Crystal	Space group	System	Method	Result
triclinic (C<sub>6</sub>H<sub>8</sub>N<sub>2</sub>)(C<sub>6</sub>I<sub>2</sub>F<sub>4</sub>)	P-1, triclinic	-	r2SCAN+rVV10	energy separation ΔE to the next valence band 0.17 eV
triclinic C<sub>14</sub>H<sub>14</sub>Cl<sub>2</sub>N<sub>2</sub>O<sub>4</sub>	P-1, triclinic	-	HSE06	computed bandgap energy 4.92 eV
monoclinic Na<sub>2</sub>Ag<sub>2</sub>MnCl<sub>6</sub>	C2/m, monoclinic	-	HSE06	computed bandgap energy 4.04 eV
rhombohedral K<sub>2</sub>SnTeO<sub>6</sub>	R3, rhombohedral	-	r2SCAN	electron effective mass m* 0.49 mₑ
monoclinic Cu<sub>3</sub>CdCl<sub>8</sub>	C2/m, monoclinic	-	r2SCAN+U+rVV10	mean Bader atomic volume of copper 11.0 Å³; mean Bader atomic volume of cadmium 15.4 Å³; mean Bader atomic volume of chlorine 26.8 Å³
Li2Sn(OH)6	P21/c	-	r2SCAN	C<sub>46</sub> 3.1 GPa
rhombohedral Na<sub>2</sub>CoGaO<sub>4</sub>	R-3m, rhombohedral	-	r2SCAN+U	per-atom electron population of the occupied O(2p) states 5.1; O 2p-band center vs. VBM (occupied states) -2.68 eV
triclinic AgCuPuS<sub>3</sub>	P-1, triclinic	-	HSE06	computed bandgap E<sub>g</sub> for a single spin orientation 2.93 eV
Cs2CdP2O7	Pnma	-	r2SCAN	P–O nearest-neighbor distance 1.50 Å; Cd–O nearest-neighbor distance 2.18 Å; Cs–O nearest-neighbor distance 2.90 Å
trigonal RbAgRhF<sub>6</sub>	P312, trigonal	-	r2SCAN	per-atom electron population of the occupied F(2p) states 5.6; F 2p-band center vs. VBM (occupied states) -4.04 eV
orthorhombic NbMoIrPt	Pmmm, orthorhombic	-	r2SCAN	cell volume per atom 15.4 Å3/atom
monoclinic Co<sub>2</sub>InBr<sub>8</sub>	C2/m, monoclinic	-	HSE06	computed smallest direct band-gap energy E<sub>g</sub>,dir 0.57 eV
PdPt3Si4	Pm	-	r2SCAN	mean net atomic charge of Pd from Bader analysis -0.55 e; mean net atomic charge of Pt from Bader analysis -1.18 e; mean net atomic charge of Si from Bader analysis 1.02 e
orthorhombic CaFe<sub>2</sub>O<sub>2</sub>(PO<sub>4</sub>)<sub>2</sub>	Fddd, orthorhombic	-	r2SCAN+U	P–O nearest-neighbor distance 1.53 Å; Fe–O nearest-neighbor distance 1.87 Å; Ca–O nearest-neighbor distance 2.38 Å
triclinic LiCoF<sub>6</sub>	P-1, triclinic	-	r2SCAN+U	electron mass 7° off the [110] direction 9.1 mₑ; effective electron mass at 9° to the ab-plane normal 27 mₑ
rhombohedral Pd<sub>2</sub>AuSn<sub>4</sub>	R-3m, rhombohedral	119Sn Mössbauer spectroscopy	r2SCAN	mean isomer shift δ with respect to CaSnO<sub>3</sub> or SnO<sub>2</sub> 2.17 mm/s
orthorhombic Zr<sub>2</sub>AuIn	Pmmm, orthorhombic	-	r2SCAN	mean Bader atomic volume of zirconium 16.5 Å³; mean Bader atomic volume of gold 25.9 Å³; mean Bader atomic volume of indium 24.2 Å³
orthorhombic CaCuSn<sub>4</sub>	Cmcm, orthorhombic	-	r2SCAN	bulk modulus 54 GPa
triclinic RhGeF<sub>6</sub>	P-1, triclinic	-	HSE06	computed smallest direct band-gap energy E<sub>g</sub>,dir 3.38 eV
orthorhombic Ni<sub>5</sub>Pt<sub>6</sub>As	Immm, orthorhombic	-	r2SCAN	per-atom electron population of the occupied As(4p) states 3.4; centre of gravity of the occupied As 4p states with respect to the Fermi energy -5.75 eV
tetragonal FeRh<sub>4</sub>Ga<sub>3</sub>	P4/mmm, tetragonal	-	r2SCAN	shear modulus 89.8 GPa; Young's modulus (Y) 237 GPa; Poisson's coefficient ν 0.32; ρ 10.4 g/cm³; incompressibility K 216 GPa; A<sub>U</sub> 0.14
rhombohedral LiThNSe	R-3m, rhombohedral	-	r2SCAN shifted to the HSE06 gap	RI (long-wavelength limit) 2.44; high-frequency dielectric constant 5.93; refractive index at 589 nm 2.55; static electronic birefringence 0.031; birefringence at 589 nm 0.032; constringence 17
orthorhombic RhSbSe<sub>3</sub>	Pnma, orthorhombic	-	r2SCAN + SOC	spin splitting of the valence band 0.00 meV; k-linear spin-splitting coefficient of the valence band 0.00 eV Å; conduction-band spin splitting 0.00 meV; CB spin-splitting coefficient α 0.00 eV Å
Co8Ge	I4/mmm	-	r2SCAN	CIELAB lightness L* 85; redness (a*) 0.00; CIE b* 5; CIELAB chroma C* 5
monoclinic C<sub>6</sub>H<sub>12</sub>Cl<sub>2</sub>CuN<sub>4</sub>O<sub>4</sub>	P2<sub>1</sub>/c, monoclinic	-	r2SCAN+rVV10	per-atom electron population of the occupied N(2p) states 4.1; N 2p-band center vs. VBM (occupied states) -6.14 eV; per-atom electron population of the occupied H(1s) states 0.5; H 1s-band center vs. VBM (occupied states) -7.28 eV; per-atom electron population of the occupied Cl(3p) states 5.7; Cl 3p-band center vs. VBM (occupied states) -1.33 eV
orthorhombic C<sub>9</sub>H<sub>5</sub>F<sub>3</sub>Hg	P2<sub>1</sub>2<sub>1</sub>2<sub>1</sub>, orthorhombic	-	r2SCAN+rVV10	computed smallest direct band-gap energy E<sub>g</sub>,dir 4.01 eV; computed band gap including spin-orbit coupling 3.78 eV
orthorhombic Sn<sub>5</sub>Sb<sub>4</sub>Te	Immm, orthorhombic	-	r2SCAN+rVV10	computed bandgap energy 0.00 eV
cubic Mg<sub>2</sub>Ni<sub>21</sub>P<sub>6</sub>	Fm-3m, cubic	-	r2SCAN	cell volume per atom 11.3 Å3/atom
Am7O12	R-3	-	r2SCAN	enthalpy of formation -3.21 eV per atom
PdCuZn	P21/m	-	r2SCAN	enthalpy of formation -0.29 eV per atom
Na4CuAgAs2	C2/m	-	r2SCAN shifted to the HSE06 gap	RI (long-wavelength limit) 3.03; high-frequency dielectric constant 9.19; refractive index at 589 nm 3.04; static electronic birefringence 0.781; birefringence at 589 nm 1.195; direct absorption edge (α = 1 μm⁻¹) 1.60 eV
La2Ag3Zn2	Cmcm	-	r2SCAN	per-atom electron population of the occupied Zn(3d) states 10; centre of gravity of the occupied Zn 3d states with respect to the Fermi energy -7.42 eV